DFT results

With r2SCAN+rVV10, we obtain for orthorhombic ScSbTe3 (space group Pnma) a theoretical energy gap of 0.86 eV. With MS2, we obtain for rhombohedral Mg2Pd3In3 (space group R-3m) a theoretical energy gap of 0.00 eV. Calculations on PbSn4Te5 (space group I4/mmm) with HSE06 (remark: without spin-orbit coupling) yield a theoretical energy gap of 0.37 eV. With HSE06+D3, we obtain for zircon-type calcium chromate a theoretical energy gap of 3.82 eV. Calculations on orthorhombic Ba5Sb2O2 (space group Ima2) with HSE06 yield a theoretical energy gap of 1.61 eV. Calculations on cubic Zr3Al2N (space group P4_132) (no spin) with r²SCAN yield a theoretical energy gap of 0.00 eV. With r²SCAN, we obtain for monoclinic Mn4PdS8 (space group C2/m) a theoretical energy gap of 0.00 eV. Calculations on tetragonal Al2TeS2 (space group I4_1md) with HSE06 yield a theoretical energy gap of 3.51 eV.